First-principles data

Task: estimate the r²SCAN ΔSCF on r²SCAN+rVV10 geometries result for an N atom (in C3CoNO4; bonded to O and Co, and to Ir of the surface) of reacted Co(CO)3(NO) (split into C2CoNO3 (on Ir) and CO (on Ir and O)) on Ir(111)-(2×2) with 0.25 ML of O in fcc sites (coverage 0.98 per nm²) (remark: its lab check passed, but had no case like this; other products may be lower).
Answer: N 1s BE (vs. EF, one-point calibration to experiment) 400.03 eV

Task: estimate the HSE06 ΔSCF on r²SCAN+rVV10 geometries result for a surface N atom (bonded to 2 H and Si, and to Si of the adsorbate; donating an H bond to N; level with the adsorbate-free surface's top heavy atom; one of 2 alike) beside intact adsorbed SiH2Cl2 on β-Si3N4(10-10) with 4.5 NH2 and 4.5 NH per nm² (coverage 0.76 per nm²) (remark: its lab check passed, but had no case like this).
Answer: N 1s BE (vs. E_vac of the adsorbate-free surface, one-point calibration to experiment) 403.44 eV and binding energy offset of the nitrogen 1s photoemission peak from the substrate's own peak 2.04 eV